DFT results

Crystal, System, Method, Remark, Result
isomerization of the cyclic adsorbate cyclo[C(C)CCHCHCH]* to ring-opened CCHCHCHCC* on Ru(0001), -, r²SCAN+rVV10//rev-vdW-DF2, the same calculation in rev-vdW-DF2 missed its lab check, transition-state energy relative to the adsorbed reactant 0.86 eV
"Al/Mo-terminated A15 Mo3Al(100) with a flat, clean surface", primitive surface cell, r²SCAN + Boltzmann transport, this method missed its lab check on pure metals, "diffusivity of surface scattering, 1 - p (0 if perfectly specular) 0.068; resistivity size-effect coefficient per surface, Δρ × t, thick-film limit, average over current directions 2.39 μΩ cm nm; Δρ·d per surface (thick-film limit, current along the less resistive of two orthogonal surface axes) 2.10 μΩ cm nm; added resistivity times thickness per surface of a thick film, current along the more resistive of two perpendicular surface axes 2.68 μΩ cm nm; fraction of drift momentum lost in electron scattering, 1 - p, before relaxation (0 if specular) 0.067; Δρ·d per surface, thick-film limit, p = 0 34.88 μΩ cm nm"
low-density non-crystalline InGaZnO₄ (mass density 5.24 g/cm³), "In atom (bonded to 6 O; 2.71 Å from the defect) at interstitial H (charge +1; as a hydroxyl; nearest metals Zn at 2.4 Å, Zn at 2.4 Å, In at 2.7 Å, In at 2.7 Å and In at 2.7 Å)", r2SCAN, "not checked against measurements; a learned potential made the glass; without the cell's charged background, about 0.2 eV higher per unit of positive charge; with the core hole its sign may differ", "initial-state In 1s core-level binding energy shift relative to the In average in the defect-free film -0.19 eV; In 1s BE shift (initial state only, same atom, defective minus pristine) 0.18 eV"
bare (0001) surface of α-Al₂O₃, "ordered monolayer of the thiol C6H6S (R-SH → RS* + H*, R = phenyl, H* on a surface anion), 2.56 molecules/nm², 1 per cell", r²SCAN+rVV10 on rev-vdW-DF2 geometries, this kind of calculation missed its lab check; such changes were mostly too negative, "surface-dipole contribution to the work function change on coating (vacuum-level step, no band bending) -0.45 eV"